Computed values

According to r2SCAN, bcc Mo Σ5 (210)[001] symmetrical tilt grain boundary with Ca impurity (one solute atom per 0.89 nm²) (remark: not checked against measurements) has a free-surface segregation energy from a substitutional site in bulk Mo (negative if bound) (solute at its most stable site on either fracture surface) of -4.74 eV.